Simulation summary

At the PW6B95-D3(BJ)//ωB97X-D3(BJ) level, the reaction of GaH(C₂H₅)₂ with H₂ to form GaH₂(C₂H₅) and C₂H₆ in the gas phase shows a reaction enthalpy at 298 K of -32.5 kJ/mol. According to PBE0-D3(BJ)/SMD//B3LYP-D4, the aqueous oxidation of the Si-Ge bond of SiH(OH)2-GeH3 (a cluster model of SiGe) by H2SO5 (3 further explicit waters, etchant at 1 mol/L, its parts already together, multistep oxidation) (remark: this method missed its lab check; in ωB97M-V/SMD it lies below a neighboring minimum, so is no barrier from that side) has a Gibbs energy of the second transition state relative to the separated reactants (H transfer, 25 °C) of 38.2 kJ/mol. At the ωB97M-V/SMD//B3LYP-D4 level, the third intermediate in the aqueous cleavage of the B-N bond of B(NH2)2-NHB(NH2)2 (a cluster model of boron nitride) by HF (3 further explicit waters, etchant at 1 mol/L, associative path; at this point: adduct) shows a B-N Wiberg bond order (bond to the leaving group) of 0.62, an intrinsic atomic orbital charge on the central B of 0.84 e, an intrinsic atomic orbital charge on the leaving N of -0.71 e and a B-F Wiberg bond order (new bond) of 0.68. According to HSE06-D3(BJ)//r2SCAN+rVV10, the etch step (*GeH)(*Si)2Si(OH) + HF(g) → (*Si)2SiF(OH) + *GeH2 (HF breaking the Si-Ge dimer bond) on Si₀.₅Ge₀.₅(100) terminated by Si(OH)–Ge(H) dimers, on alternate sides of the row (Si site with starting neighbours O 1.66 Å, Si 2.35 Å, Si 2.37 Å, Ge 2.47 Å, cell area 1.22 nm²) (remark: r2SCAN+rVV10 missed its lab check on barriers; one random arrangement of the alloy) has an activation barrier (from the adsorbed state) of 1.71 eV, a transition-state energy (relative to the separated reactants) of 1.08 eV and a reverse barrier of 2.44 eV. At the r2SCAN ΔSCF level, a metal with a share of the trapped electrons at an O vacancy (charge 0) in amorphous In-Ga-Zn oxide (In:Ga:Zn = 5:1:3) (remark: not checked against measurements; a learned potential made the glass; some sites may ionize in a larger cell; some sites aren't minima in HSE06) shows a core-level In 3d binding-energy shift (relative to its element's mean in the defect-free film, mean over 22 sites where that is In) of -0.26 eV, a core-level In 3d binding-energy shift (relative to its element's mean in the defect-free film, lowest of 22 sites where that is In) of -0.69 eV, a core-level In 3d binding-energy shift (relative to its element's mean in the defect-free film, highest of 22 sites where that is In) of 0.15 eV, a scatter (1σ) of the core-level In 3d binding-energy shift (over 22 sites where that is In) of 0.24 eV and a core-level In 3d binding-energy shift (relative to its element's mean in the defect-free film, mean over the 9 sites where it's bonded to 4 O) of -0.24 eV. At the r2SCAN+rVV10 level, the removal of one surface atom as GaCl3(g) on Cl/GaAs(110) with 17.7 Cl atoms nm⁻² adsorbed on the originally clean surface (simulation cell with a 1.35 nm² cross-section parallel to the surface) (remark: not checked against measurements; a rebuilt layer, which a real surface needn't reach; an upper bound) shows a removal energy (at the easiest site found, with any ligands taken from the surface) of 0.83 eV. According to r2SCAN+rVV10, a C atom (bonded to 3 H and N; one of 6 alike) of intact adsorbed SiH(NMe2)3 on dried a-SiO₂ slab with a free OH coverage of 1.4 nm⁻² and strained Si exposed at the surface (surface coverage 0.69 nm⁻²) (remark: one small patch, and a learned potential made the glass; the surface is metastable, as it has a lower form; at best metastable, as a reacted form is lower) has a shortest bond length C-H of 1.09 Å, a longest bond length C-H of 1.10 Å, a bond length C-N of 1.45 Å and a height above the adsorbate-free surface's top heavy atom of 2.7 Å. At the DFT-PBEsol level, N diffusion along the coincidence interface of Ir(111) with N-terminated WC-type TaN(0001) (16:13 supercell match, relative rotation 13.9°, with the strain (2.7% and 2.7%) applied to TaN) (remark: the same calculation in r2SCAN missed its lab check; an idealized interface; some host atoms leave their sites in the lowest form) shows an energy of the interstitial N above the most stable state of N there of 0.00 eV. According to optB88-vdW//rev-vdW-DF2, the reaction AlI3* → AlI2* + I* on Al-terminated γ-TiAl(110) precovered with 8.8 CH3 per nm² (1.37 nm² of surface per periodic cell) (remark: the same calculation in rev-vdW-DF2 missed its lab check on clean surfaces' barriers; the surface itself rearranges; an adsorbed state may be short-lived; it may split as it lands; the layer has a lower arrangement that the search missed; the barrier may be too high, as the path starts above the reactants' lowest state; the saddle has no imaginary mode on a rigid slab; the search may have missed a lower arrangement of the layer; may include a further rebuilding of the surface; the layer is metastable) has an activation barrier from the adsorbed reactant of 0.81 eV. According to detailed balance with unit sticking on optB88-vdW//rev-vdW-DF2, Al(EtCp) adsorbed on Al-terminated NiAl(100) (remark: the same calculation in rev-vdW-DF2 missed its lab check on binding energies; an adsorbate's ring lies on the surface, and has nearly left its metal) has a log10 of the desorption rate constant in s⁻¹ (200 °C) of -9.3, a log10 of the desorption rate constant in s⁻¹ (300 °C) of -4.3 and a log10 of the desorption rate constant in s⁻¹ (400 °C) of -0.8. According to r2SCAN on PBEsol geometries, a random distribution of Si on the Zr sublattice of orthorhombic ZrSi₂ (space group Cmcm) (35% of Zr sites, equivalent to 11.8 per 100 total lattice sites) (remark: the lattice partly rebuilt itself on relaxing; not fully relaxed) has a density of states at the Fermi level of 0.28 states/(eV atom). According to DFT-r2SCAN, copper on the aluminum sublattice at the P-core 30° Shockley partial dislocation in cubic AlP (space group F-43m) (Burgers vector 1/6⟨112⟩, line along ⟨110⟩, glide plane (111), core structure: glide set, with its core atoms paired along the line, one defect per 15.5 Å of line) has a distance from Cu to its nearest atom (in the bulk, charge -1) of 2.31 Å, a Löwdin charge of Cu (in the bulk, charge -1) of 0.86 e and a Hirshfeld moment of Cu (in the bulk, charge -1) of 0.32 μB. At the r2SCAN on HSE06 geometries level, Au incorporated on the Sn sublattice in tetragonal rutile SnO₂ (charge 0, spin 1/2, about C2h symmetry, nucleus: O with 1 Au at 2.03 Å and 2 Sn at 2.07 to 2.10 Å, 2.03 Å from the atom with the most spin, mean of 2 alike) (remark: in a test radical the isotropic part was over 25% off the all-electron value) shows an isotropic ¹⁷O hyperfine coupling a of -18.4 MHz and an axial ¹⁷O hyperfine coupling b (A∥ = a + 2b) of -5.31 MHz. At the LAK on r2SCAN geometries level, an O atom (bonded to 3 In at 2.01 to 2.19 Å) in amorphous multicomponent oxide with In, Ga and Zn cations in a mole ratio of 3:1:1 (non-defective cell, melt-quench realization 8) (remark: such values missed their lab check; a learned potential made the glass) shows a quadrupole coupling C_Q of ¹⁷O of 5.74 MHz. According to DD-PBE0, Zr in place of Hf at the (-111) twin boundary in m-HfO₂ (charge state 0, single solute atom in a 1.32 nm² boundary cell) (remark: not checked against measurements) has a Rice-Wang change in the work of separation per solute atom (negative if embrittling) (solute left where the cleavage finds it) of 0.05 eV. At the ωB97M-V//r2SCAN+rVV10 level, the reaction Fe* + 3 F* + Hhfac(g) → Fe vacancy + FeF2(hfac)(g) + HF(g) at a top Fe atom (originally bonded to 5 F) on FeF₃(01-12), fivefold site (simulation cell with a 1.33 nm² cross-section parallel to the surface) (remark: r2SCAN+rVV10 missed its lab check on which materials etch) shows an overall reaction energy per atom removed of 4.05 eV. According to r2SCAN+rVV10+SOC, the Ni_Pt–V_Se complex in free-standing monolayer 1T-PtSe₂ (remark: such values missed their lab check) has a transition level above valence band (-1/-2) of 2.06 eV, a transition level below conduction band (-1/-2) of -0.67 eV and a transition level relative to the vacuum level (-1/-2) of -3.69 eV. At the rev-vdW-DF2 level, SiH₃N(CH₃)₂* → SiH₂N(CH₃)₂* + H* on the Ni/Si-terminated NiSi(010) surface (lattice parameters b < a < c) (remark: not checked against measurements) shows a reaction energy (each species adsorbed separately) of -0.72 eV. According to DFT (LDA), 4-layer GaS in the AbbA-BaaB-AccA-CaaC stacking order (stacking listed bottom to top, anions in uppercase) (remark: not checked against measurements) has a mean electrostatic potential at layer 2's atoms minus layer 1's (from the bottom) of 6.0 mV, a mean electrostatic potential at layer 3's atoms minus layer 2's (from the bottom) of -23.8 mV and a mean electrostatic potential at layer 4's atoms minus layer 3's (from the bottom) of -5.3 mV. According to optB88-vdW//rev-vdW-DF2, CH₃* on Ru(10-15) with C5H5 preadsorbed at 1.8 nm⁻² (1.69 nm² of surface per periodic cell) (remark: the same calculation in rev-vdW-DF2 missed its lab check on clean surfaces) has an adsorption energy (negative if bound) of -2.57 eV. According to r2SCAN ΔSCF on r2SCAN+rVV10 geometries, a surface Cu atom (bonded to O, and to C of the adsorbate; 0.6 Å below the adsorbate-free surface's top heavy atom) beside reacted Hf(MeCp)2Me(OMe) (split into C13H17HfO (on O) and CH3 (on Cu)) on bare Cu₂O(111) surface (surface coverage 0.81 nm⁻²) (remark: its lab check passed, but had no case like this; another termination may be more stable; the surface is metastable, as it has a lower form; includes a rearrangement of the slab; its calibration, in a metal, may not carry over; other products may be lower; less sure for a transition metal in a compound) has a core-level Cu 2p3/2 binding energy (from the vacuum level of the adsorbate-free surface, calibrated to one measured line) of 937.45 eV. According to r2SCAN+rVV10, a bilayer of MoSSe (S-Mo-Se from the bottom) on MoSSe (Se-Mo-S from the bottom) sliding from AbA BcB to AbA CaC stacking (2 GPa pressure applied perpendicular to the layers, first letter is the lowest site, anion sites in capitals) (remark: this method missed its lab check) has a width of a shear domain wall (Frenkel-Kontorova model) of 3.01 nm. According to HSE06-D3(BJ)//r2SCAN+rVV10, the reaction Si-H* + ZnEt2 → Si-ZnEt* + C2H6 (ligand exchange on a hydrogen-ended surface) on 4H-SiC(0001) with a monolayer of H bonded atop the surface Si atoms, one per Si (calculated in a cell of 0.98 square nanometers) (remark: not checked against measurements; on the hexagonally stacked one of this polytype's two terraces) has an activation barrier (from the adsorbed state) of 1.75 eV, a transition-state energy (relative to the separated reactants) of 1.20 eV, a reverse barrier (from the adsorbed products) of 2.46 eV and an overall barrier (largest rise from any state to a later one, desorption included) of 1.75 eV. At the DFT-r2SCAN level, an O atom (bonded to 4 Zn; 3.51 Å from the defect) at an O vacancy holding one H (charge +1; as H on metal; the missing O was bonded to 1 In and 3 Zn; nearest metals In at 2.0 Å, Zn at 2.1 Å, Zn at 2.3 Å, Zn at 3.1 Å and Zn at 3.2 Å) in a-InZnO (In:Zn = 1:5) (remark: not checked against measurements; a learned potential made the glass; without the cell's charged background, about 0.2 eV higher per unit of positive charge; with the core hole its sign may differ) shows an initial-state O 1s binding-energy shift (relative to its element's mean in the defect-free film) of 0.23 eV and an initial-state O 1s binding-energy shift (relative to the same atom without the defect) of 0.15 eV. At the HSE06 on r2SCAN geometries level, an O atom (bonded to 3 Ga; 3.01 Å from the defect) at interstitial H (charge -1; as a hydroxyl; nearest metals Ga at 2.4 Å, Ga at 2.6 Å, Zn at 2.7 Å, Ga at 3.0 Å and Ga at 3.2 Å) in a-GaZnO (Ga:Zn = 5:1) (remark: such values missed their lab check; a learned potential made the glass; metals trap two of the electrons; includes a lasting rearrangement of the glass) shows a quadrupole coupling C_Q of ¹⁷O of 5.17 MHz. According to PBEsol ΔSCF on HSE06 geometries, a Si atom (bonded to 3 O at 1.62 to 1.64 Å and 1 Si at 2.37 Å; 1.4 Å from the defect's centre; 3.5 Å into the amorphous SiO2 from the interface at the Ga face (0001) of GaN) at an O vacancy (charge 0; 2.5 Å into the amorphous SiO2 from the interface at the Ga face (0001) of GaN) in a stack of GaN with SiO₂ films on its polar faces (remark: atoms' shifts narrowly missed their lab check; one small model of the interface; the frozen core made Si's shifts 12% too large in test molecules) has a core-level Si 2p binding-energy shift (relative to the mean line inside the amorphous SiO2 without the defect) of -1.12 eV, an initial-state part of the Si 2p shift (relative to the mean line inside the amorphous SiO2 without the defect) of -0.58 eV and a final-state (screening) part of the Si 2p shift (relative to the mean line inside the amorphous SiO2 without the defect) of -0.54 eV. At the DFT-r2SCAN level, an O atom (bonded to 3 In and 1 Zn; 3.81 Å from the defect) at interstitial H (charge -1; as a hydroxyl; nearest metals Ga at 2.3 Å, Zn at 2.5 Å, In at 2.6 Å, In at 2.8 Å and Zn at 2.8 Å) in amorphous In-Ga-Zn oxide (In:Ga:Zn = 3:1:2) (remark: such values missed their lab check; a learned potential made the glass; it may ionize in a larger cell; metals trap two of the electrons, and in HSE06 such forms are almost never as stable as charge +1) shows a quadrupole coupling C_Q of ¹⁷O of -2.08 MHz and a field-gradient asymmetry η of 0.81. At the ωB97M-V//ωB97X-D3(BJ) level, the reactant complex of the gas-phase abstraction Sc(Me-amd)Cp2 + CH3 → Sc(CH3NC(CH2)NCH3)Cp2 + CH4 (doublet; Me-amd: N,N'-dimethylacetamidinate) (remark: not checked against measurements) shows an enthalpy at 298 K relative to the separated reactants of -6.6 kJ/mol. According to DFT-r2SCAN, interstitial C in hexagonal Os (space group P6₃/mmc) (in equilibrium with CH₄ and H₂ at 1 bar each, compound phases excluded) (remark: this method missed its lab check on heats of solution) has a log10 of the solubility in C atoms per host atom (100 °C) of -50.8, a log10 of the solubility in C atoms per host atom (400 °C) of -25.9 and a log10 of the solubility in C atoms per host atom (800 °C) of -14.1. According to rev-vdW-DF2, SiHI2 adsorbed on Co/Si-terminated CoSi(100) precovered with 8.5 Cl per nm² (1.17 nm² cell) (remark: the surface itself rearranges; the layer rearranges into a higher form than its reference, and a lower one may exist) has a net Bader charge on the adsorbate of 0.19 e, a work function change on adsorption of 0.05 eV and a highest harmonic wavenumber of the adsorbate of 2246 cm-1. According to DD-r2SCAN, Os incorporated on the Mg sublattice in MgO (μ_tot(q = +2) = 2 μB, μ_tot(q = +1) = 1 μB) (remark: the carrier changes its orbital on the way; such barriers missed their lab check, and real ones can be far lower) has a Marcus capture barrier (hole capture at charge +1) of 1.05 eV. According to DFT-r2SCAN, Si on B's site next to a vacancy of B in BN (space group F-43m) (charge 0, Cs symmetry) has a mean distance from Si to 2 N neighbours (for the defect's Si) of 1.659 Å and a net spin moment of 2 μB.